{"compound": "methylated amorphous SiO2 with 2.8 Si-CH3/nm² and 1.4 OH/nm² (model of SiOCH)", "system": "reaction O-H* + Ru(EtCp)(dmpd) → O-Ru(EtCp)* + Hdmpd (Ru(EtCp)(dmpd) = (2,4-dimethylpentadienyl)(ethylcyclopentadienyl)ruthenium) at a full inhibitor layer of (dimethylamino)trimethylsilane (bound by SiMe3(NMe2) + H* → SiC3H9* + C2H7N; 0.7 per nm²), lateral cell area 1.45 nm², under 10 Pa of gas", "method": "transition-state theory on rev-vdW-DF2//r2SCAN+rVV10", "remark": "not checked against measurements; from a constrained structure, not a true saddle; one patch of a glass that a learned potential made; the slab may have a lower form; the top may be a constrained point on the way into the layer; with estimated vibrations", "base-10 logarithm of the per-site net rate in s⁻¹ at 150 °C, assuming no competing reactions": -16.9, "base-10 logarithm of the per-site net rate in s⁻¹ at 250 °C, assuming no competing reactions": -13.2, "base-10 logarithm of the per-site net rate in s⁻¹ at 350 °C, assuming no competing reactions": -11.1}
{"compound": "amorphous Al2O3 with 7.2 OH per nm²", "system": "reaction [C5H9O2]* + Mo(CO)6 → [C5H9O2]Mo(CO)5* + CO at a full inhibitor layer of pivalic acid (bound by tBuCOOH + OH* → C5H9O2* + H2O; 3.6 per nm²), 1.11 nm² cell, gas at 10 Pa", "method": "transition-state theory on ωB97M-V//r2SCAN+rVV10", "remark": "not checked against measurements; one patch of a glass that a learned potential made; the slab has a lower form; with estimated vibrations", "base-10 logarithm of the per-site net rate in s⁻¹ at 150 °C, assuming no competing reactions": -16.0, "base-10 logarithm of the per-site net rate in s⁻¹ at 250 °C, assuming no competing reactions": -13.0, "base-10 logarithm of the per-site net rate in s⁻¹ at 350 °C, assuming no competing reactions": -10.9}
{"compound": "a-Si3N4 with an areal density of 4.3 per nm² for NH2 and 4.3 per nm² for NH", "system": "reaction N-H* + Ru(EtCp)2 → N-Ru(EtCp)* + EtCpH (Ru(EtCp)2 = bis(ethylcyclopentadienyl)ruthenium) at a full inhibitor layer of 1,2,4-triazole (bound by triazole + NH2* → C2H2N3* + NH3; 3.4 per nm²), lateral cell area 1.16 nm², under 10 Pa of gas", "method": "transition-state theory on optB88-vdW//r2SCAN+rVV10", "remark": "not checked against measurements; its edge-sharing tetrahedra may be unusually reactive; one patch of a glass that a learned potential made; the slab has a lower form; with estimated vibrations", "base-10 logarithm of the per-site net rate in s⁻¹ at 150 °C, assuming no competing reactions": -25.4, "base-10 logarithm of the per-site net rate in s⁻¹ at 250 °C, assuming no competing reactions": -20.8, "base-10 logarithm of the per-site net rate in s⁻¹ at 350 °C, assuming no competing reactions": -17.7}
{"compound": "bare Ru(0001)", "system": "reaction Hf(NMe2)4 → C8H23HfN4* + H* (by C-H scission; Hf(NMe2)4 = tetrakis(dimethylamido)hafnium) at a full inhibitor layer of methoxytrimethylsilane (bound by SiMe3(OMe) → SiC4H11O* + ½ H2; 2.5 per nm²), 1.57 nm² cell, gas at 10 Pa", "method": "transition-state theory on rev-vdW-DF2//r2SCAN+rVV10", "remark": "not checked against measurements; assumes that the H is carried off; with estimated vibrations", "base-10 logarithm of the per-site net rate in s⁻¹ at 150 °C, assuming no competing reactions": -10.8, "base-10 logarithm of the per-site net rate in s⁻¹ at 250 °C, assuming no competing reactions": -10.0, "base-10 logarithm of the per-site net rate in s⁻¹ at 350 °C, assuming no competing reactions": -9.4}
{"compound": "amorphous HfO2 surface with an OH density of 6.7 nm⁻²", "system": "reaction O-H* + hexyne → O-(hexyne·H)* (hexyne = 3-hexyne), lateral cell area 1.19 nm², under 10 Pa of gas", "method": "transition-state theory on rev-vdW-DF2//r2SCAN+rVV10", "remark": "this method missed its lab check on sticking probabilities; a lower path may exist; one patch of a glass that a learned potential made", "base-10 logarithm of the per-site net rate in s⁻¹ at 150 °C, assuming no competing reactions": -13.0, "base-10 logarithm of the per-site net rate in s⁻¹ at 250 °C, assuming no competing reactions": -10.9, "base-10 logarithm of the per-site net rate in s⁻¹ at 350 °C, assuming no competing reactions": -9.5, "base-10 logarithm of the per-site net rate in s⁻¹ at 450 °C, assuming no competing reactions": -8.4}
{"compound": "bare W(110)", "system": "reaction [C2H5O]* + Hf(NMe2)4 → NMe2* + [C2H5O]Hf(NMe2)3 (Hf(NMe2)4 = tetrakis(dimethylamido)hafnium) at a full inhibitor layer of ethanol (bound by EtOH → C2H5O* + ½ H2; 6.7 per nm²), 1.48 nm² cell, gas at 10 Pa", "method": "transition-state theory on r2SCAN+rVV10", "remark": "not checked against measurements; an inhibitor lifts off the surface, over an unknown barrier; an unconfirmed saddle; the separated products may be too high; with estimated vibrations", "base-10 logarithm of the per-site net rate in s⁻¹ at 150 °C, assuming no competing reactions": -26.3, "base-10 logarithm of the per-site net rate in s⁻¹ at 250 °C, assuming no competing reactions": -22.6, "base-10 logarithm of the per-site net rate in s⁻¹ at 350 °C, assuming no competing reactions": -20.0}